Relaxed structures from a DFT study of In at the coincidence interface of Mo(110) with Si-terminated 3C-SiC(111)

They can include metastable forms and reference structures, such as a clean host or a free molecule. Learned potentials proposed many of the starting structures, and made any amorphous part.

A slab (C40InMo70Si40, net moment 1 μB), relaxed in r2SCAN with the first 32 atoms held:
151
Lattice="-2.7286 7.7175 0 -10.9142 0 0 0 0 34.14" pbc="T T F"
Si -5.492 0.038 13.994
Si -0.035 0.038 13.994
Si -10.912 3.148 14.042
Si -5.455 3.148 14.042
Si -8.202 4.701 14.045
Si -2.745 4.701 14.045
Si -10.917 6.227 13.978
Si -5.46 6.227 13.978
Si -8.182 1.572 14.055
Si -2.725 1.572 14.055
C -7.278 0.025 14.513
C -1.821 0.025 14.513
C -10.006 4.699 14.537
C -4.549 4.699 14.537
C -12.711 6.24 14.628
C -7.254 6.24 14.628
C -7.26 3.145 14.731
C -1.803 3.145 14.731
C -10.028 1.592 14.758
C -4.571 1.592 14.758
Mo -12.339 5.031 16.548
Mo -6.882 5.031 16.548
Mo -11.343 2.441 16.65
Mo -8.581 2.448 16.601
Mo -5.886 2.441 16.65
Mo -3.124 2.448 16.601
Mo -13.046 7.61 16.584
Mo -10.358 7.602 16.65
Mo -7.589 7.61 16.584
Mo -4.901 7.602 16.65
Mo -9.587 5.02 16.657
Mo -4.13 5.02 16.657
In -10.051 1.593 4.512
Si -5.516 0.051 6.498
Si -0.045 0.058 6.492
Si -8.257 1.591 6.492
Si -2.777 1.589 6.501
Si -10.962 3.127 6.491
Si -5.516 3.135 6.5
Si -8.241 4.676 6.5
Si -2.781 4.676 6.501
Si -10.971 6.223 6.499
Si -5.507 6.227 6.5
C -7.324 0.05 7.09
C -1.857 0.048 7.095
C -4.592 1.594 7.092
C -7.327 3.13 7.092
C -1.863 3.133 7.091
C -10.05 4.68 7.091
C -4.594 4.679 7.092
C -12.779 6.221 7.092
C -7.319 6.223 7.088
C -10.054 1.594 7.176
Si -7.314 0.048 8.994
Si -1.852 0.048 8.996
Si -10.045 1.594 9.031
Si -4.587 1.595 8.997
Si -7.32 3.132 8.996
Si -1.857 3.133 8.996
Si -10.041 4.678 8.994
Si -4.584 4.679 8.995
Si -12.766 6.222 8.995
Si -7.31 6.222 8.992
C -9.121 0.05 9.615
C -3.665 0.054 9.602
C -6.401 1.591 9.616
C -0.948 1.591 9.629
C -9.127 3.141 9.63
C -3.671 3.138 9.617
C -11.852 4.672 9.605
C -6.396 4.672 9.603
C -9.118 6.222 9.607
C -3.661 6.221 9.61
Si -9.11 0.047 11.502
Si -3.655 0.05 11.496
Si -6.395 1.593 11.514
Si -0.941 1.593 11.52
Si -9.119 3.143 11.524
Si -3.664 3.14 11.518
Si -11.843 4.674 11.5
Si -6.387 4.675 11.499
Si -9.115 6.218 11.504
Si -3.658 6.217 11.506
C -10.914 0.052 12.113
C -5.457 0.053 12.111
C -8.213 1.605 12.145
C -2.759 1.605 12.146
C -10.937 3.124 12.141
C -5.48 3.124 12.138
C -8.184 4.677 12.134
C -2.728 4.674 12.131
C -10.932 6.217 12.085
C -5.477 6.22 12.082
Mo -9.496 1.161 18.833
Mo -6.761 1.179 18.796
Mo -4.041 1.16 18.834
Mo -1.302 1.177 18.792
Mo -10.441 3.725 18.786
Mo -7.706 3.746 18.821
Mo -4.986 3.727 18.783
Mo -2.249 3.746 18.822
Mo -11.346 6.299 18.824
Mo -8.592 6.313 18.837
Mo -5.893 6.3 18.827
Mo -3.131 6.313 18.839
Mo -11.334 2.452 21.037
Mo -8.604 2.451 21.036
Mo -5.872 2.452 21.038
Mo -3.147 2.451 21.014
Mo -12.229 5.017 21.046
Mo -6.782 5.023 21.03
Mo -13.149 7.594 21.026
Mo -7.702 7.601 21.042
Mo -9.512 5.036 21.053
Mo -4.053 5.029 21.052
Mo -10.423 7.586 21.06
Mo -4.968 7.593 21.059
Mo -1.327 1.168 23.25
Mo -9.514 1.166 23.275
Mo -6.786 1.15 23.275
Mo -4.065 1.157 23.276
Mo -7.694 3.737 23.273
Mo -4.963 3.734 23.255
Mo -2.229 3.747 23.274
Mo -10.419 3.753 23.279
Mo -11.332 6.32 23.285
Mo -8.604 6.3 23.287
Mo -5.882 6.313 23.254
Mo -3.139 6.307 23.256
Mo -5.891 2.446 25.495
Mo -11.316 2.459 25.494
Mo -8.602 2.451 25.471
Mo -3.146 2.451 25.511
Mo -12.246 5.036 25.541
Mo -9.524 5.03 25.523
Mo -6.797 5.03 25.504
Mo -4.064 5.028 25.478
Mo -13.139 7.591 25.504
Mo -10.412 7.592 25.524
Mo -7.691 7.585 25.541
Mo -4.957 7.593 25.48
Mo -1.293 1.122 27.631
Mo -9.601 1.229 27.611
Mo -4.001 1.186 27.568
Mo -6.818 1.298 27.571
Mo -10.393 3.605 27.568
Mo -7.603 3.674 27.613
Mo -2.292 3.719 27.568
Mo -5.002 3.78 27.63
Mo -5.765 6.29 27.633
Mo -3.257 6.333 27.633

A slab (C40InMo70Si40, net moment 2.9 μB), relaxed in r2SCAN with the first 32 atoms held:
151
Lattice="-2.7286 7.7175 0 -10.9142 0 0 0 0 34.14" pbc="T T F"
Si -5.492 0.038 13.994
Si -0.035 0.038 13.994
Si -10.912 3.148 14.042
Si -5.455 3.148 14.042
Si -8.202 4.701 14.045
Si -2.745 4.701 14.045
Si -10.917 6.227 13.978
Si -5.46 6.227 13.978
Si -8.182 1.572 14.055
Si -2.725 1.572 14.055
C -7.278 0.025 14.513
C -1.821 0.025 14.513
C -10.006 4.699 14.537
C -4.549 4.699 14.537
C -12.711 6.24 14.628
C -7.254 6.24 14.628
C -7.26 3.145 14.731
C -1.803 3.145 14.731
C -10.028 1.592 14.758
C -4.571 1.592 14.758
Mo -12.339 5.031 16.548
Mo -6.882 5.031 16.548
Mo -11.343 2.441 16.65
Mo -8.581 2.448 16.601
Mo -5.886 2.441 16.65
Mo -3.124 2.448 16.601
Mo -13.046 7.61 16.584
Mo -10.358 7.602 16.65
Mo -7.589 7.61 16.584
Mo -4.901 7.602 16.65
Mo -9.587 5.02 16.657
Mo -4.13 5.02 16.657
In -3.709 0.044 4.472
Si -5.515 0.047 6.471
Si -0.076 0.049 6.522
Si -8.243 1.588 6.498
Si -2.782 1.594 6.467
Si -10.968 3.138 6.494
Si -5.503 3.119 6.521
Si -8.227 4.691 6.524
Si -2.782 4.677 6.491
Si -10.968 6.224 6.496
Si -5.506 6.215 6.467
C -7.321 0.048 7.085
C -1.87 0.046 7.126
C -10.054 1.594 7.091
C -4.594 1.588 7.129
C -7.322 3.131 7.092
C -1.864 3.135 7.083
C -10.047 4.681 7.09
C -4.59 4.674 7.083
C -12.779 6.223 7.085
C -7.317 6.224 7.126
Si -7.308 0.047 8.992
Si -1.858 0.047 9.005
Si -10.046 1.595 8.998
Si -4.586 1.591 9.008
Si -7.316 3.132 9
Si -1.862 3.13 8.991
Si -10.041 4.68 8.996
Si -4.584 4.679 8.993
Si -12.768 6.221 8.993
Si -7.308 6.224 9.005
C -9.121 0.054 9.6
C -3.665 0.053 9.618
C -6.403 1.59 9.622
C -0.944 1.592 9.62
C -9.129 3.138 9.617
C -3.671 3.139 9.62
C -11.854 4.67 9.601
C -6.394 4.67 9.609
C -9.119 6.221 9.614
C -3.66 6.22 9.612
Si -3.654 0.05 11.502
Si -9.112 0.05 11.495
Si -6.396 1.593 11.516
Si -0.937 1.595 11.515
Si -9.121 3.14 11.519
Si -3.663 3.141 11.519
Si -11.845 4.674 11.498
Si -6.385 4.673 11.501
Si -9.116 6.217 11.507
Si -3.657 6.216 11.506
C -10.913 0.053 12.11
C -5.457 0.052 12.114
C -8.214 1.604 12.144
C -2.755 1.605 12.145
C -10.936 3.125 12.139
C -5.479 3.123 12.14
C -8.185 4.675 12.132
C -2.727 4.674 12.133
C -10.935 6.219 12.082
C -5.476 6.218 12.085
Mo -9.496 1.161 18.833
Mo -6.761 1.179 18.796
Mo -4.041 1.16 18.834
Mo -1.302 1.178 18.792
Mo -10.441 3.726 18.786
Mo -7.706 3.747 18.821
Mo -4.986 3.728 18.783
Mo -2.248 3.746 18.821
Mo -11.346 6.3 18.824
Mo -8.592 6.313 18.837
Mo -5.893 6.3 18.827
Mo -3.131 6.313 18.839
Mo -11.334 2.452 21.037
Mo -8.604 2.451 21.036
Mo -5.872 2.452 21.038
Mo -3.147 2.452 21.014
Mo -12.229 5.017 21.046
Mo -6.782 5.023 21.03
Mo -13.149 7.595 21.026
Mo -7.702 7.601 21.042
Mo -9.512 5.037 21.053
Mo -4.053 5.029 21.051
Mo -10.423 7.586 21.06
Mo -4.968 7.593 21.059
Mo -1.328 1.168 23.25
Mo -6.786 1.15 23.275
Mo -9.514 1.166 23.275
Mo -4.065 1.157 23.276
Mo -7.693 3.737 23.273
Mo -4.963 3.734 23.255
Mo -2.229 3.747 23.274
Mo -10.42 3.752 23.279
Mo -11.332 6.32 23.285
Mo -8.604 6.3 23.287
Mo -5.882 6.313 23.254
Mo -3.139 6.307 23.256
Mo -5.891 2.446 25.495
Mo -11.316 2.459 25.494
Mo -8.603 2.451 25.471
Mo -3.146 2.451 25.511
Mo -12.246 5.036 25.541
Mo -9.524 5.029 25.523
Mo -6.797 5.029 25.505
Mo -4.064 5.028 25.479
Mo -13.139 7.591 25.504
Mo -10.412 7.592 25.524
Mo -7.691 7.585 25.541
Mo -4.957 7.593 25.48
Mo -1.293 1.122 27.63
Mo -9.6 1.229 27.611
Mo -4 1.186 27.569
Mo -6.818 1.297 27.571
Mo -10.394 3.606 27.567
Mo -7.602 3.674 27.613
Mo -2.291 3.718 27.568
Mo -5.002 3.78 27.63
Mo -5.764 6.29 27.634
Mo -3.257 6.332 27.633

A slab (C40InMo69Si40, net moment 2 μB), relaxed in r2SCAN with the first 32 atoms held:
150
Lattice="-2.7286 7.7175 0 -10.9142 0 0 0 0 34.14" pbc="T T F"
Si -5.492 0.038 13.994
Si -0.035 0.038 13.994
Si -10.912 3.148 14.042
Si -5.455 3.148 14.042
Si -8.202 4.701 14.045
Si -2.745 4.701 14.045
Si -10.917 6.227 13.978
Si -5.46 6.227 13.978
Si -8.182 1.572 14.055
Si -2.725 1.572 14.055
C -7.278 0.025 14.513
C -1.821 0.025 14.513
C -10.006 4.699 14.537
C -4.549 4.699 14.537
C -12.711 6.24 14.628
C -7.254 6.24 14.628
C -7.26 3.145 14.731
C -1.803 3.145 14.731
C -10.028 1.592 14.758
C -4.571 1.592 14.758
Mo -12.339 5.031 16.548
Mo -6.882 5.031 16.548
Mo -11.343 2.441 16.65
Mo -8.581 2.448 16.601
Mo -5.886 2.441 16.65
Mo -3.124 2.448 16.601
Mo -13.046 7.61 16.584
Mo -10.358 7.602 16.65
Mo -7.589 7.61 16.584
Mo -4.901 7.602 16.65
Mo -9.587 5.02 16.657
Mo -4.13 5.02 16.657
Si -5.511 0.048 6.502
Si -0.054 0.048 6.502
Si -8.242 1.587 6.505
Si -2.785 1.587 6.505
Si -10.97 3.136 6.501
Si -5.512 3.136 6.501
Si -8.239 4.677 6.5
Si -2.782 4.677 6.5
Si -10.966 6.224 6.502
Si -5.509 6.224 6.502
C -7.318 0.047 7.099
C -1.861 0.047 7.099
C -10.051 1.594 7.099
C -4.594 1.594 7.099
C -7.324 3.131 7.096
C -1.867 3.131 7.096
C -10.049 4.68 7.095
C -4.592 4.68 7.095
C -12.776 6.221 7.094
C -7.319 6.221 7.094
Si -7.311 0.047 8.998
Si -1.854 0.047 8.998
Si -10.044 1.594 9.001
Si -4.587 1.594 9.001
Si -7.317 3.132 8.998
Si -1.86 3.132 8.998
Si -10.041 4.679 8.997
Si -4.584 4.679 8.997
Si -12.766 6.221 8.996
Si -7.309 6.221 8.996
C -9.122 0.054 9.605
C -3.665 0.054 9.605
C -6.401 1.59 9.619
C -0.944 1.59 9.619
C -9.128 3.137 9.62
C -3.671 3.137 9.62
C -11.852 4.671 9.606
C -6.395 4.671 9.606
C -9.117 6.221 9.611
C -3.66 6.221 9.612
Si -3.655 0.05 11.498
Si -9.112 0.05 11.498
Si -6.395 1.593 11.516
Si -0.938 1.593 11.516
Si -9.121 3.14 11.52
Si -3.664 3.14 11.52
Si -11.844 4.675 11.501
Si -6.387 4.675 11.5
Si -9.115 6.217 11.507
Si -3.658 6.217 11.507
C -10.914 0.053 12.111
C -5.456 0.053 12.111
C -8.213 1.605 12.143
C -2.756 1.604 12.143
C -10.937 3.124 12.139
C -5.48 3.124 12.139
C -8.185 4.675 12.132
C -2.728 4.674 12.132
C -10.934 6.219 12.082
C -5.477 6.219 12.082
Mo -9.498 1.157 18.834
Mo -6.762 1.175 18.795
Mo -4.042 1.158 18.835
Mo -1.303 1.174 18.794
Mo -10.44 3.72 18.785
Mo -7.705 3.744 18.824
Mo -4.988 3.723 18.782
Mo -2.248 3.742 18.821
Mo -11.349 6.294 18.821
Mo -8.592 6.309 18.84
Mo -5.895 6.299 18.823
Mo -3.135 6.307 18.839
Mo -11.337 2.445 21.036
Mo -8.603 2.444 21.036
Mo -5.872 2.448 21.048
Mo -3.152 2.448 21.019
Mo -12.231 5.009 21.041
Mo -6.777 5.012 21.035
Mo -4.051 5.032 21.044
Mo -13.145 7.593 21.029
Mo -7.703 7.597 21.042
Mo -9.516 5.029 21.055
Mo -10.421 7.585 21.065
Mo -4.97 7.587 21.06
Mo -1.325 1.162 23.247
Mo -6.796 1.133 23.279
Mo -4.069 1.145 23.287
Mo -9.522 1.161 23.268
Mo -10.415 3.737 23.283
Mo -7.694 3.728 23.274
Mo -4.966 3.72 23.269
Mo -2.233 3.74 23.272
Mo -11.341 6.317 23.278
Mo -8.594 6.296 23.272
Mo -5.886 6.308 23.261
Mo -3.14 6.296 23.258
Mo -8.562 2.439 25.517
Mo -3.12 2.435 25.512
Mo -11.325 2.46 25.488
Mo -5.872 2.475 25.477
Mo -12.255 5.027 25.537
Mo -9.526 5.025 25.491
Mo -6.817 5.049 25.499
Mo -4.068 5.018 25.488
Mo -10.429 7.548 25.46
Mo -13.142 7.592 25.514
Mo -4.948 7.576 25.476
Mo -7.726 7.607 25.572
Mo -7.703 3.851 27.532
Mo -3.887 1.153 27.567
Mo -9.63 1.264 27.599
Mo -10.415 3.624 27.564
Mo -5.04 3.715 27.604
Mo -2.277 3.706 27.572
Mo -5.764 6.27 27.64
Mo -3.261 6.302 27.625
Mo -1.285 1.134 27.656
In -6.733 1.095 27.953

A slab (C40InMo69Si40, net moment 2 μB), relaxed in r2SCAN with the first 32 atoms held:
150
Lattice="-2.7286 7.7175 0 -10.9142 0 0 0 0 34.14" pbc="T T F"
Si -5.492 0.038 13.994
Si -0.035 0.038 13.994
Si -10.912 3.148 14.042
Si -5.455 3.148 14.042
Si -8.202 4.701 14.045
Si -2.745 4.701 14.045
Si -10.917 6.227 13.978
Si -5.46 6.227 13.978
Si -8.182 1.572 14.055
Si -2.725 1.572 14.055
C -7.278 0.025 14.513
C -1.821 0.025 14.513
C -10.006 4.699 14.537
C -4.549 4.699 14.537
C -12.711 6.24 14.628
C -7.254 6.24 14.628
C -7.26 3.145 14.731
C -1.803 3.145 14.731
C -10.028 1.592 14.758
C -4.571 1.592 14.758
Mo -12.339 5.031 16.548
Mo -6.882 5.031 16.548
Mo -11.343 2.441 16.65
Mo -8.581 2.448 16.601
Mo -5.886 2.441 16.65
Mo -3.124 2.448 16.601
Mo -13.046 7.61 16.584
Mo -10.358 7.602 16.65
Mo -7.589 7.61 16.584
Mo -4.901 7.602 16.65
Mo -9.587 5.02 16.657
Mo -4.13 5.02 16.657
Si -5.511 0.049 6.502
Si -0.054 0.049 6.502
Si -8.242 1.587 6.505
Si -2.785 1.587 6.505
Si -10.97 3.136 6.501
Si -5.512 3.136 6.501
Si -8.239 4.677 6.5
Si -2.782 4.677 6.5
Si -10.966 6.224 6.502
Si -5.509 6.224 6.502
C -7.318 0.047 7.098
C -1.861 0.047 7.098
C -10.051 1.594 7.099
C -4.594 1.594 7.099
C -7.324 3.131 7.096
C -1.867 3.131 7.096
C -10.049 4.68 7.095
C -4.592 4.68 7.095
C -12.776 6.221 7.094
C -7.319 6.221 7.094
Si -7.311 0.047 8.998
Si -1.854 0.047 8.998
Si -10.044 1.594 9.001
Si -4.587 1.594 9.001
Si -7.317 3.132 8.998
Si -1.86 3.132 8.998
Si -10.041 4.679 8.997
Si -4.584 4.679 8.997
Si -12.766 6.221 8.996
Si -7.309 6.221 8.996
C -9.122 0.054 9.605
C -3.665 0.054 9.605
C -6.401 1.59 9.619
C -0.944 1.59 9.619
C -9.128 3.138 9.62
C -3.671 3.138 9.62
C -11.853 4.671 9.606
C -6.395 4.671 9.606
C -9.117 6.221 9.611
C -3.66 6.221 9.611
Si -3.655 0.05 11.498
Si -9.112 0.05 11.498
Si -6.395 1.593 11.516
Si -0.938 1.593 11.516
Si -9.121 3.14 11.52
Si -3.664 3.14 11.52
Si -11.844 4.675 11.5
Si -6.387 4.675 11.5
Si -9.115 6.217 11.507
Si -3.658 6.217 11.507
C -10.913 0.053 12.111
C -5.456 0.053 12.111
C -8.213 1.605 12.144
C -2.756 1.604 12.143
C -10.937 3.124 12.139
C -5.48 3.124 12.139
C -8.185 4.675 12.132
C -2.728 4.675 12.132
C -10.934 6.219 12.082
C -5.477 6.219 12.082
Mo -9.496 1.162 18.832
Mo -6.76 1.179 18.795
Mo -4.04 1.159 18.836
Mo -1.307 1.179 18.794
Mo -10.441 3.725 18.783
Mo -7.706 3.749 18.822
Mo -4.982 3.725 18.787
Mo -2.248 3.751 18.818
Mo -11.343 6.301 18.823
Mo -8.588 6.316 18.837
Mo -5.891 6.3 18.825
Mo -3.13 6.316 18.837
Mo -3.147 2.444 21.022
Mo -11.335 2.454 21.034
Mo -8.597 2.451 21.041
Mo -5.874 2.451 21.033
Mo -12.232 5.015 21.043
Mo -6.776 5.021 21.03
Mo -13.151 7.596 21.019
Mo -7.7 7.603 21.04
Mo -9.51 5.038 21.052
Mo -4.058 5.031 21.059
Mo -10.425 7.588 21.058
Mo -4.962 7.591 21.058
Mo -4.942 3.732 23.244
Mo -6.766 1.146 23.295
Mo -9.525 1.18 23.264
Mo -4.054 1.17 23.268
Mo -1.325 1.177 23.252
Mo -7.68 3.727 23.264
Mo -10.415 3.76 23.273
Mo -2.221 3.755 23.272
Mo -11.338 6.335 23.275
Mo -8.6 6.291 23.265
Mo -5.887 6.323 23.276
Mo -3.136 6.316 23.253
Mo -11.309 2.484 25.497
Mo -8.616 2.451 25.465
Mo -5.869 2.454 25.507
Mo -3.144 2.455 25.519
Mo -6.722 4.916 25.478
Mo -12.246 5.046 25.518
Mo -9.516 5.027 25.509
Mo -4.032 5.04 25.477
Mo -13.156 7.61 25.504
Mo -10.534 7.606 25.502
Mo -4.938 7.601 25.503
In -7.793 7.433 25.828
Mo -9.584 1.268 27.624
Mo -6.848 1.357 27.584
Mo -10.39 3.647 27.556
Mo -7.561 3.681 27.632
Mo -2.258 3.776 27.582
Mo -5.681 6.286 27.64
Mo -1.28 1.204 27.655
Mo -3.858 1.376 27.712
Mo -4.927 3.808 27.686
Mo -3.225 6.364 27.657

A slab (C40InMo69Si40, net moment 1.9 μB), relaxed in r2SCAN with the first 32 atoms held:
150
Lattice="-2.7286 7.7175 0 -10.9142 0 0 0 0 34.14" pbc="T T F"
Si -5.492 0.038 13.994
Si -0.035 0.038 13.994
Si -10.912 3.148 14.042
Si -5.455 3.148 14.042
Si -8.202 4.701 14.045
Si -2.745 4.701 14.045
Si -10.917 6.227 13.978
Si -5.46 6.227 13.978
Si -8.182 1.572 14.055
Si -2.725 1.572 14.055
C -7.278 0.025 14.513
C -1.821 0.025 14.513
C -10.006 4.699 14.537
C -4.549 4.699 14.537
C -12.711 6.24 14.628
C -7.254 6.24 14.628
C -7.26 3.145 14.731
C -1.803 3.145 14.731
C -10.028 1.592 14.758
C -4.571 1.592 14.758
Mo -12.339 5.031 16.548
Mo -6.882 5.031 16.548
Mo -11.343 2.441 16.65
Mo -8.581 2.448 16.601
Mo -5.886 2.441 16.65
Mo -3.124 2.448 16.601
Mo -13.046 7.61 16.584
Mo -10.358 7.602 16.65
Mo -7.589 7.61 16.584
Mo -4.901 7.602 16.65
Mo -9.587 5.02 16.657
Mo -4.13 5.02 16.657
Si -5.511 0.049 6.502
Si -0.054 0.049 6.502
Si -8.242 1.588 6.504
Si -2.785 1.588 6.504
Si -10.969 3.136 6.501
Si -5.512 3.136 6.5
Si -8.239 4.678 6.5
Si -2.781 4.678 6.5
Si -10.966 6.225 6.501
Si -5.509 6.225 6.501
C -7.318 0.048 7.098
C -1.861 0.048 7.098
C -10.051 1.594 7.098
C -4.594 1.594 7.098
C -7.324 3.131 7.095
C -1.867 3.131 7.095
C -10.049 4.68 7.094
C -4.592 4.68 7.094
C -12.776 6.222 7.094
C -7.318 6.222 7.093
Si -7.311 0.047 8.998
Si -1.854 0.047 8.998
Si -10.044 1.595 9
Si -4.587 1.595 9
Si -7.317 3.133 8.998
Si -1.86 3.133 8.998
Si -10.041 4.679 8.997
Si -4.584 4.679 8.996
Si -12.766 6.221 8.996
Si -7.309 6.221 8.996
C -9.122 0.054 9.605
C -3.665 0.054 9.605
C -6.401 1.591 9.619
C -0.944 1.591 9.619
C -9.128 3.138 9.62
C -3.671 3.138 9.619
C -11.852 4.671 9.605
C -6.395 4.672 9.605
C -9.117 6.221 9.611
C -3.66 6.221 9.611
Si -9.112 0.05 11.497
Si -3.655 0.05 11.497
Si -6.395 1.593 11.515
Si -0.938 1.593 11.515
Si -9.121 3.14 11.52
Si -3.664 3.14 11.519
Si -11.844 4.675 11.5
Si -6.387 4.675 11.5
Si -9.115 6.217 11.506
Si -3.658 6.217 11.506
C -10.914 0.053 12.111
C -5.457 0.053 12.111
C -8.213 1.604 12.143
C -2.756 1.604 12.143
C -10.937 3.124 12.139
C -5.48 3.124 12.139
C -8.185 4.675 12.132
C -2.728 4.675 12.131
C -10.934 6.219 12.082
C -5.477 6.219 12.082
Mo -9.496 1.162 18.836
Mo -6.76 1.179 18.796
Mo -4.041 1.16 18.835
Mo -1.302 1.18 18.791
Mo -10.439 3.727 18.784
Mo -7.705 3.746 18.818
Mo -4.986 3.729 18.784
Mo -2.249 3.746 18.821
Mo -11.348 6.298 18.823
Mo -8.591 6.315 18.835
Mo -5.891 6.3 18.83
Mo -3.133 6.315 18.836
Mo -11.34 2.455 21.041
Mo -8.603 2.451 21.031
Mo -5.872 2.452 21.04
Mo -3.147 2.451 21.022
Mo -12.228 5.022 21.036
Mo -9.512 5.034 21.046
Mo -6.785 5.028 21.033
Mo -13.151 7.595 21.024
Mo -7.701 7.605 21.05
Mo -4.047 5.024 21.055
Mo -10.416 7.587 21.06
Mo -4.967 7.593 21.06
Mo -9.511 1.167 23.264
Mo -6.791 1.158 23.277
Mo -4.066 1.153 23.28
Mo -1.328 1.163 23.251
Mo -7.691 3.742 23.277
Mo -4.964 3.736 23.25
Mo -2.229 3.736 23.287
Mo -10.418 3.754 23.269
Mo -11.329 6.316 23.276
Mo -8.602 6.312 23.29
Mo -5.875 6.315 23.254
Mo -3.145 6.308 23.261
Mo -5.867 2.437 25.511
Mo -11.309 2.452 25.484
Mo -8.608 2.468 25.462
Mo -3.135 2.472 25.494
Mo -12.239 5.03 25.531
Mo -9.534 5.038 25.522
Mo -6.794 5.035 25.488
Mo -4.057 5.029 25.46
Mo -13.121 7.588 25.486
Mo -10.418 7.597 25.524
Mo -7.703 7.571 25.5
Mo -4.982 7.609 25.511
Mo -1.214 1.097 27.609
Mo -9.568 1.244 27.599
Mo -6.873 1.351 27.574
Mo -10.402 3.615 27.566
Mo -7.652 3.707 27.588
Mo -2.331 3.671 27.575
Mo -5.015 3.818 27.626
Mo -5.659 6.236 27.649
Mo -3.216 6.31 27.628
In -4.03 1.161 28.121

A slab (C40InMo69Si40, net moment 2 μB), relaxed in r2SCAN with the first 32 atoms held:
150
Lattice="-2.7286 7.7175 0 -10.9142 0 0 0 0 34.14" pbc="T T F"
Si -5.492 0.038 13.994
Si -0.035 0.038 13.994
Si -10.912 3.148 14.042
Si -5.455 3.148 14.042
Si -8.202 4.701 14.045
Si -2.745 4.701 14.045
Si -10.917 6.227 13.978
Si -5.46 6.227 13.978
Si -8.182 1.572 14.055
Si -2.725 1.572 14.055
C -7.278 0.025 14.513
C -1.821 0.025 14.513
C -10.006 4.699 14.537
C -4.549 4.699 14.537
C -12.711 6.24 14.628
C -7.254 6.24 14.628
C -7.26 3.145 14.731
C -1.803 3.145 14.731
C -10.028 1.592 14.758
C -4.571 1.592 14.758
Mo -12.339 5.031 16.548
Mo -6.882 5.031 16.548
Mo -11.343 2.441 16.65
Mo -8.581 2.448 16.601
Mo -5.886 2.441 16.65
Mo -3.124 2.448 16.601
Mo -13.046 7.61 16.584
Mo -10.358 7.602 16.65
Mo -7.589 7.61 16.584
Mo -4.901 7.602 16.65
Mo -9.587 5.02 16.657
Mo -4.13 5.02 16.657
Si -5.511 0.048 6.502
Si -0.054 0.048 6.502
Si -8.242 1.587 6.505
Si -2.785 1.587 6.505
Si -10.969 3.136 6.501
Si -5.512 3.136 6.501
Si -8.239 4.677 6.5
Si -2.781 4.677 6.5
Si -10.966 6.224 6.502
Si -5.509 6.224 6.502
C -7.318 0.047 7.098
C -1.861 0.047 7.098
C -10.051 1.594 7.099
C -4.594 1.594 7.099
C -7.324 3.131 7.096
C -1.867 3.131 7.096
C -10.049 4.68 7.095
C -4.592 4.68 7.095
C -12.776 6.221 7.094
C -7.318 6.221 7.094
Si -7.311 0.047 8.998
Si -1.854 0.047 8.998
Si -10.044 1.594 9.001
Si -4.587 1.594 9.001
Si -7.317 3.132 8.998
Si -1.86 3.132 8.998
Si -10.041 4.679 8.997
Si -4.584 4.679 8.997
Si -12.766 6.221 8.996
Si -7.309 6.221 8.996
C -9.122 0.054 9.605
C -3.665 0.054 9.605
C -6.401 1.59 9.619
C -0.944 1.59 9.619
C -9.128 3.137 9.62
C -3.671 3.137 9.62
C -11.852 4.671 9.606
C -6.395 4.671 9.606
C -9.117 6.221 9.611
C -3.66 6.221 9.611
Si -3.655 0.05 11.498
Si -9.112 0.05 11.498
Si -6.394 1.593 11.516
Si -0.937 1.593 11.516
Si -9.121 3.14 11.52
Si -3.664 3.14 11.52
Si -11.844 4.675 11.501
Si -6.387 4.674 11.5
Si -9.115 6.217 11.507
Si -3.658 6.217 11.507
C -10.913 0.052 12.111
C -5.456 0.052 12.111
C -8.213 1.605 12.144
C -2.756 1.604 12.143
C -10.937 3.124 12.139
C -5.48 3.124 12.139
C -8.185 4.675 12.132
C -2.728 4.674 12.132
C -10.934 6.219 12.082
C -5.477 6.219 12.082
Mo -9.497 1.159 18.832
Mo -6.763 1.177 18.791
Mo -4.044 1.159 18.837
Mo -1.304 1.175 18.792
Mo -10.446 3.724 18.787
Mo -7.71 3.744 18.819
Mo -4.989 3.726 18.785
Mo -2.253 3.745 18.821
Mo -11.35 6.298 18.826
Mo -8.594 6.312 18.837
Mo -5.895 6.297 18.829
Mo -3.135 6.313 18.84
Mo -11.339 2.45 21.032
Mo -8.609 2.444 21.029
Mo -3.147 2.446 21.016
Mo -5.88 2.451 21.04
Mo -12.236 5.013 21.046
Mo -6.789 5.022 21.034
Mo -13.161 7.592 21.029
Mo -7.708 7.6 21.044
Mo -9.516 5.032 21.054
Mo -4.06 5.025 21.053
Mo -10.429 7.582 21.058
Mo -4.973 7.588 21.067
Mo -4.971 3.727 23.242
Mo -6.797 1.144 23.285
Mo -9.525 1.163 23.276
Mo -4.075 1.152 23.279
Mo -1.339 1.157 23.258
Mo -10.427 3.74 23.273
Mo -7.703 3.733 23.273
Mo -2.241 3.738 23.276
Mo -11.34 6.318 23.276
Mo -8.613 6.301 23.283
Mo -5.893 6.304 23.254
Mo -3.147 6.303 23.267
Mo -11.331 2.434 25.493
Mo -8.621 2.439 25.479
Mo -5.899 2.446 25.487
Mo -3.162 2.464 25.498
Mo -12.226 5.032 25.528
Mo -9.542 5.022 25.51
Mo -6.822 5.01 25.471
Mo -4.091 5.052 25.507
Mo -13.134 7.574 25.514
Mo -10.412 7.594 25.525
Mo -4.981 7.595 25.495
Mo -7.689 7.568 25.555
Mo -1.381 1.082 27.621
Mo -9.611 1.219 27.598
Mo -6.805 1.314 27.567
Mo -4.074 1.318 27.585
Mo -10.423 3.589 27.569
Mo -7.613 3.71 27.593
Mo -2.241 3.728 27.569
Mo -4.943 3.779 27.59
Mo -3.124 6.231 27.562
In -6.062 6.355 28.087
